| compound | symmetry | case | method | remark | calculated band gap [eV] |
|---|---|---|---|---|---|
| Zn3Sn3Sb5P | Cm | - | PBEsol | doubtful: it relaxed to a cell whose proportions differ from the given one's by over 8% | 0.00 |
| Ba<sub>4</sub>O<sub>5</sub>Sr | I4/m | [110], [001] shear strain component = +1.12% | HSE06 | - | 3.49 |